First-principles data

When ZrO<sub>2</sub>:(Sr,Nb) in the polar Pca2₁ phase, on 3.12% and 6.25% of cation sites respectively (stress-free, one quasi-random Zr29Nb2SrO64 cell) is calculated with r2SCAN+rVV10, the Bader charge of Nb (average) is 2.88 e, the Bader charge of Zr (average) is 2.69 e, the Bader charge of Sr (average) is 1.59 e and the Bader charge of O (average) is -1.33 e.
We ran r2SCAN+rVV10 on HfO<sub>2</sub> in the tetragonal P42/nmc phase with 6.25% calcium and 12.5% niobium substitution on the cation sublattice (stress-free, one quasi-random Hf26Nb4Ca2O64 cell) (remark: the tetragonal cell is distorted, and is tetragonal only on average) and found that its Bader charge of Nb (average) is 2.86 e, its Bader charge of Hf (average) is 2.74 e, its Bader charge of Ca (average) is 1.59 e and its Bader charge of O (average) is -1.34 e.